{"formula": "NdCuW2O8", "sg": "P-1", "xc": "r2SCAN + spin-orbit coupling", "remark": "The undoped crystal's own electrons and holes change the coefficient by 10 μV/K or more up to 10¹⁸ per cm³ at 900 K, and the second set's often at heavier doping and lower temperature too. Those values hang on the gap, and on giving electrons and holes the same relaxation time. r2SCAN usually makes a gap too narrow. In the DFT code and without spin-orbit coupling, HSE06 gives these bands a gap of 2.52 eV", "undoped Seebeck coefficient along the best-conducting direction at 900 K [μV/K]": -520, "Seebeck coefficient S of the undoped material at 900 K along the axis of second-highest conductivity [μV/K]": -799, "S (undoped, third-best conducting axis, 900 K) [μV/K]": -184}
{"formula": "orthorhombic tin monoselenide", "sg": "Pnma, No. 62", "xc": "HSE06 + spin-orbit coupling", "Seebeck coefficient at zero doping and T = 600 K [μV/K]": -252, "Seebeck coefficient at zero doping and T = 900 K [μV/K]": -238}